Computed values

r2SCAN meta-GGA predicts that Sm2O2Te in I4/mmm, tetragonal (T = 300 K) has a cutoff frequency for 50% of the phonon heat transport of 76 cm^-1 and a cutoff frequency for 90% of the phonon heat transport of 399 cm^-1.
r2SCAN meta-GGA predicts that Zn2Sn2As3N in C2 has an averaged Zn self-IFC of 103 N/m, an averaged Sn self-IFC of 192 N/m, an averaged As self-IFC of 153 N/m and an averaged N self-IFC of 188 N/m.
r²SCAN+rVV10 gives Li2C6H4O8S2·2H2O in P-1, triclinic a mean phonon frequency ⟨ω⟩ for Li atoms of 360 cm^-1, a mean phonon frequency ⟨ω⟩ for H atoms of 1683 cm^-1, a mean phonon frequency ⟨ω⟩ for C atoms of 885 cm^-1, a mean phonon frequency ⟨ω⟩ for O atoms of 489 cm^-1 and a mean phonon frequency ⟨ω⟩ for S atoms of 659 cm^-1.
r²SCAN + SOC gives alpha-AgSbS2 in C2/c, monoclinic an intrinsic σ/τ at 900 K of 0.00075 ×10¹⁸ per Ω m s.